DFT results

CCH2CH2C adsorbed on Ir(111) was studied in rev-vdW-DF2, where its shortest C-Ir distance (adsorbate C, surface Ir) equals 2.02 Å, its longest carbon-carbon bond length in the adsorbate equals 1.58 Å and its carbon–hydrogen bond length in the adsorbate equals 1.10 Å.